DFT results

Q: What does PET-MAD-S 1.6 (machine-learned potential) give for cubic Pd4SnBi (space group F-43m) (same cell size and shape as Ag4SnBi)?
A: The lowest zone-centre optic mode frequency (negative when imaginary) is -76.38 cm^-1.

Task: estimate the SevenNet-l3i5 (machine-learned potential) result for trigonal InGa2N3 (space group P3m1) (same cell size and shape as InAl2N3).
Answer: lowest zone-centre optic mode frequency (negative when imaginary) 51.40 cm^-1